Simulation summary

When rhombohedral Au₈Ca₃Sb [R3m] is calculated with r²SCAN, the electrons per atom (filled shells, Au 5d) is 9.8, the band centre from the Fermi level (filled shells, Au 5d) is -4.73 eV, the electrons per atom (filled shells, Sb 5s) is 1.9, the band centre from the Fermi level (filled shells, Sb 5s) is -9.00 eV, the electrons per atom (filled shells, Sb 5p) is 4.1 and the band centre from the Fermi level (filled shells, Sb 5p) is -2.58 eV.
We ran r2SCAN+rVV10 shifted to the HSE06 gap on monoclinic MgPSeS₂ [C2/m] and found that its onset of direct absorption at 1 per μm is 3.87 eV, its calculated onset above band gap is 0.42 eV, its onset of direct absorption at 10 per μm is 4.33 eV, its direct absorption at 589 nm is 0.00 per μm and its efficiency of an ideal solar cell 0.5 μm thick by direct absorption is 0.3 %.
Experimentally, Ni0.75Pt0.25 (alloy) has a saturation moment per atom of 0.44 μB. We ran r²SCAN on Ni3Pt [Pnma] and found that its magnetisation is 0.64 T and its spin polarisation at Fermi level is -57 %.
We ran r2SCAN+rVV10 on monoclinic C₄H₁₀Hg₂O₆P₂ [P2₁/c] and found that its elastic constant (C46) is 6.1 GPa.
When monoclinic PtNiCa₄ [C2/c] is calculated with r²SCAN, the mean Bader charge (Ca) is 1.19 e, the mean Bader charge (Ni) is -1.98 e and the mean Bader charge (Pt) is -2.77 e.
We ran r²SCAN on tetragonal Pd₂BiF₁₁ [I4/mcm] and found that its field gradient Vzz (Bi) is 1.05 ×10²¹ V/m², its field gradient's asymmetry (Bi) is 0.00, its quadrupole coupling size (Bi) is 10.7 MHz and its highest NQR line (Bi) is 1.79 MHz.
When hexagonal In₃Ti₄ [P6/mmm] is calculated with r²SCAN, the absorption of a small sphere in water (400 to 700 nm) is 18 μm²/μm³ and the absorption of a small sphere in water (700 to 1350 nm) is 6.0 μm²/μm³.
We ran r2SCAN+rVV10 on K2LiInBi2 [Ibam] and found that its volume is 33.1 Å³ per atom.
When In3Bi [P4/mmm] is calculated with r2SCAN+rVV10, the states at the Fermi level per eV per atom of its element (In 5s) is 0.19, the states at the Fermi level per eV per atom of its element (In 5p) is 0.21, the states at the Fermi level per eV per atom of its element (Bi 6s) is 0.031 and the states at the Fermi level per eV per atom of its element (Bi 6p) is 0.75.
When MgIr3Al2 [P4/mmm] is calculated with r²SCAN, the electrons per atom (filled shells, Ir 5d) is 8.3, the band centre from the Fermi level (filled shells, Ir 5d) is -2.96 eV, the electrons per atom (filled shells, Al 3p) is 2.2 and the band centre from the Fermi level (filled shells, Al 3p) is -4.68 eV.
We ran r²SCAN on monoclinic RhNi₆Fe₂ [C2/m] and found that its log moment slope with log volume is 0.49 and its hydrostatic bulk modulus is 214 GPa.
We ran r²SCAN on tetragonal MgLaSi [P4/nmm] and found that its mean Bader charge (La) is 1.15 e, its mean Bader charge (Mg) is 1.49 e and its mean Bader charge (Si) is -2.64 e.